| formula | symmetry | functional | calculated band gap in one spin channel [eV] |
|---|---|---|---|
| Zn2MnAl3S8 | R-3m, No. 166 | HSE | 2.89 |